First-principles data

| Formula | Functional | Valence band discontinuity ΔE_v (positive if higher in MgO) [eV] | Conduction band discontinuity ΔE_c (positive if higher in MgO) [eV] |
|---|---|---|---|
| MgO(100) on Ba2ZnAs2(010) | r2SCAN+rVV10 with HSE06 band edges | -3.31 | 2.27 |